First-principles data

Calculations on a neutral V_Ru center in marcasite P2Ru (supercell of 24 atoms) with r²SCAN yield a mean outward shift of the defect site's first shell of neighbours of -0.072 Å and a largest shift of a host atom of 0.206 Å.
With GGA-PBEsol, we obtain for a (110) film of AlN (about 9 Å thick, with Ga for the outermost Al) an ionization potential of 4.60 eV.